Simulation summary

[DFT-PBEsol] tetragonal IrNb₄Ti₅ in P4/mmm, no. 123, in the unit cell of Ti₅Mo₄Ir: ⟨d_NN⟩ = 2.683 Å, mean bond length between the Nb site and its 8 nearest neighbours = 2.708 Å
[DFT-PBEsol] Cu2BiMnSe4 in I-42m, on the lattice of Cu2InMnSe4: ⟨d_NN⟩ = 2.409 Å, mean bond length between the Bi site and its 4 nearest neighbours = 2.757 Å
[DFT-PBEsol] rhombohedral VBaCl₆ in R3̄, no. 148, 120-degree spiral spin configuration: ⟨d_NN⟩ = 2.409 Å
[DFT-r2SCAN] monoclinic CdInLaTeSe₂ in Pm, no. 6, in the unit cell of LaInZnTeSe₂: ⟨d_NN⟩ = 2.863 Å, mean bond length between the Cd site and its 4 nearest neighbours = 2.766 Å
[DFT-r2SCAN] tetragonal InGa₂ZnBa in I4̄m2, no. 119, in the unit cell of BaZnGa₂Al: ⟨d_NN⟩ = 2.770 Å, mean bond length between the In site and its 4 nearest neighbours = 2.696 Å
[r2SCAN+D3(BJ)] monoclinic VSeS in Pm, no. 6, in the unit cell of TaSeS: ⟨d_NN⟩ = 2.407 Å, mean bond length between the V site and its 6 nearest neighbours = 2.458 Å
[r2SCAN+D3(BJ)] monoclinic C₆H₆Se₆ in P2₁/c, no. 14, in the unit cell of C₆H₆S₆: ⟨d_NN⟩ = 1.361 Å, average distance from the Se site to the atoms in its nearest-neighbour shell = 1.923 Å
[DFT-PBEsol] monoclinic Ni₃Pt₄Co₃Mn₂ in P2/m, no. 10, +4.5% equibiaxial strain in (001), other strain components zero: ⟨d_NN⟩ = 2.617 Å, minimum first-shell coordination distance d_min of Ni = 2.605 Å, longest Ni bond length in the first coordination shell = 2.775 Å
[DFT-r2SCAN] tetragonal Pd₆FeHf in P4/mmm, no. 123, in the unit cell of HfTiPd₆: ⟨d_NN⟩ = 2.755 Å, mean bond length between the Fe site and its 12 nearest neighbours = 2.764 Å
[DFT-PBEsol] tetragonal PdRu₃Zr₈ in P4/mmm, no. 123, in the unit cell of Ti₈Ru₃Pd: ⟨d_NN⟩ = 2.645 Å, mean bond length between the Zr site and its 14 nearest neighbours = 2.875 Å
[DFT-r2SCAN] rhombohedral V₂Ti₂C₃ in R3m, no. 160, +2% equibiaxial strain in (0001), other strain components zero: ⟨d_NN⟩ = 2.070 Å, minimum first-shell coordination distance d_min of Ti = 2.081 Å, longest Ti bond length in the first coordination shell = 2.283 Å
[DFT-HSE06] orthorhombic TlRb₂PO₄ in Imm2, no. 44, in the unit cell of K₂TlPO₄: ⟨d_NN⟩ = 1.943 Å, mean bond length between the Rb site and its 7 nearest neighbours = 2.915 Å